## InAl2B2BiSb4 (space group Imm2)
DFT (PBEsol) results
atomic volume: 25 Å³ per atom

## SrCaSnPbTe4 (space group P2/m), ε_[010] = +1%, uniaxial
PET-MAD-S 1.6 (machine-learned potential) results
atomic volume: 35 Å³ per atom

## CoNi (space group Pmma), pressure: 5 GPa
DFT (r2SCAN) results
atomic volume: 10 Å³ per atom

## Hf3Pd (space group Pm-3n)
r2SCAN+rVV10 results
atomic volume: 19 Å³ per atom

## Ca2PtAu (space group Amm2)
hybrid DFT (HSE06) results
atomic volume: 24 Å³ per atom

## La2Ir3CuGa4 (space group P-4m2), biaxial ε∥ = +1%, (110) plane
HSEsol results
atomic volume: 18 Å³ per atom

## C3H12InN (space group R3m)
r2SCAN+D3(BJ) results
atomic volume: 10 Å³ per atom

## CdClI (space group P21/m)
rev-vdW-DF2 results
atomic volume: 32 Å³ per atom

## Cu2HgPbS4 (space group I-42m)
DFT (PBEsol) results
atomic volume: 22 Å³ per atom

## YRu (space group Pm-3m)
r2SCAN-L results
atomic volume: 20 Å³ per atom

## Si2GeC3 (space group Cm), Cm order with 50% unlike pairs
DFT (r2SCAN) results
atomic volume: 11 Å³ per atom

## HfTaS2Se2 (space group P-3m1)
rVV10 results
atomic volume: 23 Å³ per atom